Simulation summary

## MgGeO<sub>3</sub> (space group No. 155)
LMBJ results
remark: doubtful
harmonic mean of the directional hole effective masses: 3.517 m0

## Li<sub>3</sub>PSe<sub>4</sub> (space group No. 121)
r²SCAN results
harmonic mean of the directional hole effective masses: 1.067 m0

## AgAuZnSiS4 (space group I-4)
GLLB-SC results
remark: doubtful
harmonic mean of the directional hole effective masses: 1.025 m0

## Zn<sub>4</sub>MgSe<sub>4</sub>Te (space group No. 160)
r²SCAN results
harmonic mean of the directional hole effective masses: 0.454 m0

## C10H3Br2Cl2IN2 (space group P1), at 2 GPa
r2SCAN+rVV10 results
harmonic mean of the directional hole effective masses: 4.171 m0

## SrBaTe<sub>2</sub>O<sub>8</sub> (space group No. 164)
HSE06 results
remark: doubtful
harmonic mean of the directional hole effective masses: 4.137 m0

## Cu2CaGeSe4 (space group I-42m)
r²SCAN results
harmonic mean of the directional hole effective masses: 0.758 m0

## TaLaBa<sub>2</sub>O<sub>6</sub> (space group No. 12), ε_[100] = +1%, uniaxial
GGA-PBEsol results
remark: doubtful
harmonic mean of the directional hole effective masses: 1.500 m0